First-principles data

SrHBr in P4/nmm by HSE06 → calculated band gap 4.9 eV